DFT results

Within r2SCAN, ZrP2O7 [Pnnm] is found to have an ε∞ (r2SCAN) of 2.68. Within r2SCAN, ZnGeAsP [I2_12_12_1] is found to have an ε∞ (r2SCAN) of 11.81. Within r2SCAN, delafossite CuRhO2 [R-3m] is found to have an ε∞ (r2SCAN) of 9.72. Within r2SCAN, ZnBeTe2 [P-4m2] is found to have an ε∞ (r2SCAN) of 7.35. Bi4Te3S3 [R3m] was studied in r2SCAN, where its ε∞ (r2SCAN) equals 16.83. BZT (Ba3ZnTa2O9) was studied in r2SCAN, where its ε∞ (r2SCAN) equals 4.46. Within r2SCAN, Li10Mg4O9 [P4_2/nmc] is found to have an ε∞ (r2SCAN) of 2.80. Within r2SCAN, double perovskite Ba2LuSbO6 is found to have an ε∞ (r2SCAN) of 4.03. Al5Sb3Te3 [Cm] was studied in r2SCAN, where its ε∞ (r2SCAN) equals 8.90. BeCdSi2P4 [I-4] was studied in r2SCAN, where its ε∞ (r2SCAN) equals 9.37. Within r2SCAN, CuAu-ordered GaAlAs2 [P-4m2] is found to have an ε∞ (r2SCAN) of 9.72. Cd2GeS4 [I-42m] was studied in r2SCAN, where its ε∞ (r2SCAN) equals 5.06. Ag2InGaTe4 [I-4] was studied in r2SCAN, where its ε∞ (r2SCAN) equals 9.87. Ba2NbN3 [C2/c] was studied in r2SCAN, where its ε∞ (r2SCAN) equals 5.92. Within r2SCAN, ScAl(BO3)2 [R-3] is found to have an ε∞ (r2SCAN) of 3.37. Mg2GaPN4 [Pmn2_1] was studied in r2SCAN, where its ε∞ (r2SCAN) equals 4.34. Within r2SCAN, Mg2CdTeSe2 [Cmc2_1] is found to have an ε∞ (r2SCAN) of 5.15. ZnTiF6 [R-3] was studied in r2SCAN, where its ε∞ (r2SCAN) equals 2.54. MgCdSn2P4 [I-4] was studied in r2SCAN, where its ε∞ (r2SCAN) equals 9.16. InSbSe [Pm] was studied in r2SCAN, where its ε∞ (r2SCAN) equals 7.80. Within r2SCAN, K2ZnGe2O6 [C2221] is found to have an ε∞ (r2SCAN) of 2.83. Within r2SCAN, MgGa2SiN4 [I-42m] is found to have an ε∞ (r2SCAN) of 4.79. Within r2SCAN, Cu2Al2TeSe3 [C2] is found to have an ε∞ (r2SCAN) of 7.42. Within r2SCAN, LiAsF6 [R-3] is found to have an ε∞ (r2SCAN) of 2.04. CuTaO3 [C2/m] was studied in r2SCAN, where its ε∞ (r2SCAN) equals 4.90. HgGa2Te4 [I-42m] was studied in r2SCAN, where its ε∞ (r2SCAN) equals 10.40. Within r2SCAN, SnGeSe2 [R3m] is found to have an ε∞ (r2SCAN) of 28.50. TlP5 [Pmc2_1] was studied in r2SCAN, where its ε∞ (r2SCAN) equals 10.15. Within r2SCAN, SiTeS [P2_1/c] is found to have an ε∞ (r2SCAN) of 5.14. KAg2NbSe4 [Ama2] was studied in r2SCAN, where its ε∞ (r2SCAN) equals 5.32. Within r2SCAN, LaGeS3 [P2_1/c] is found to have an ε∞ (r2SCAN) of 6.48. Within r2SCAN, KAg2SbS4 [I-42m] is found to have an ε∞ (r2SCAN) of 5.89.